Calculated properties

SrTa2SO5 (space group Cm) | PBEsol | mean electronic dielectric constant ε_∞ 4.708 | n_avg (long-wavelength limit, mean over directions) 2.170
Na2TiTeO6 (space group R3) | r2SCAN+D3(BJ)-ATM | low-frequency dielectric constant 10.2